CdHgZnS3 (space group P1), Li substituting for Zn, 1 in 4 by LDA (remark: doubtful: it includes the strain energy of another functional's geometry) → energy of substitution -0.2 eV
Hf₄SnSe₉Te (space group Cm, #8), atomically thin sheet, 2 layers by rVV10 → WF 5.5 eV
Ge11C (space group C2), (100) surface, 12.2 Å film by HSE06 (remark: doubtful) → WF 4.4 eV
WIr (space group P4/mmm), (110) surface, 5.8 Å film by GAM → WF 4.6 eV
NaZn₂AlSeS₃ (space group Cm, #8) by r²SCAN → K0 60 GPa
La₂AgCu (space group Pmc2₁, #26) by PBEsol → formation enthalpy -0.2 eV per atom
Rb₂TiBr₄Cl₂ (space group I4/mmm, #139) by PBEsol → mean atomic volume 30 Å^3/atom
In5AlAs6 (space group P31m), (10-10) surface, 12.7 Å film by HSE06 → E_vac − E_VBM 5.4 eV
Hf2TaS4Se2 (space group P-1) by rVV10 → DOS near EF (about ±0.4 eV) 0.320 states/eV per atom
LiCrBr₄, atomically thin sheet by HSE06 → electron affinity 5.2 eV
HfGa2-type TiAl₂, Ni(Ti), 1 in 8 by LDA → DOS near EF (about ±0.4 eV) 0.479 states/eV per atom
Mg₃TiCo₂Rh₂ (space group P4̄m2, #115) by PBEsol → calculated band-gap energy 0.0 eV
RbNa₂NiO₂(100) surface (space group I4/mmm, #139), 6.9 Å film by HISS (remark: doubtful: this k-mesh is coarse for a metal) → E_vac − E_VBM 3.7 eV
Pt₂ZnAu (space group C2/c, #15) by PET-OMAD-S (machine-learned potential) → mean atomic volume 15 Å^3/atom
ScSbSe₂Te (space group Cm, #8), atomically thin sheet, 2 layers by r²SCAN+D3(BJ) → mean nearest-neighbor separation 2.754 angstrom, z_max − z_min of the atomic positions 16.68 angstrom, average interlayer distance d 9.872 angstrom
barium iron tantalate (Ba₂FeTaO₆) (space group P4/mmm, #123), neutral V(O) (next to 2 Fe), 30-atom cell by HSE06 (remark: not the ground state) → DOS near EF (about ±0.4 eV) 0.056 states/eV per atom, spin polarization ratio near the Fermi energy -80.16 %, net spin magnetic moment per cell 13.03 μ_B, largest atomic spin magnetic moment 3.908 μ_B